Simulation summary

Q: What does HISS give for B on Si's site next to interstitial H in beta-Si3N4 (space group P63/m) (net spin 0 μB at charge 0 and 1 μB at charge -1, in a metastable form at charge -1) (remark: it has rearranged away from the named sites; one charge is never the lowest (negative U); such values missed their lab check)?
A: The E_abs for electron photoemission to the conduction band from q = -1 (vertical) is 2.46 eV and the vertical emission energy for radiative capture of a hole by the defect in charge state -1 is 4.17 eV.

Task: estimate the r2SCAN result for N on O's site in monoclinic HfO2 (space group P21/c) (on the O site with 3 Hf neighbours at a mean 2.08 Å, net spin 1 μB at charge +2 and 0 μB at charge +1, in a metastable form at charge +1) (remark: it has rearranged away from the named sites; one charge is never the lowest (negative U); the host also self-traps holes; such energies were too low in their lab check).
Answer: vertical optical transition energy for hole ionization at q = +2 2.56 eV

Q: What does HSE06 give for the silver-hydrogen pair (Ag_Si–H_i) in c-elemental silicon (spin magnetic moments of 1 and 0 μB in charge states -1 and -2, respectively) (remark: one charge would lose its carrier to a band; this level is far from its measurements; such energies were too low in their lab check)?
A: The E_abs for electron photoemission to the conduction band from q = -2 (vertical) is 0.11 eV and the vertical emission energy for radiative capture of a hole by the defect in charge state -2 is 1.03 eV.